Formula & System & Functional & Remark & Absolute IR intensity A per cell (E-field perpendicular to the surface) [km/mol] \\
\hline
amorphous InGaZnO₄ slab bearing 6.9 OH per square nanometer of surface & band of the O-H stretch of hydrogen-bonded OH bonded to Ga and In (one mode per cell) at the reacting site after the step O-H* + AlMe3 → O-AlMe2* + CH4, 1.2 nm² cell & rev-vdW-DF2 & not checked against measurements; one small patch, and a learned potential made the glass; the product may have lower forms & 13 \\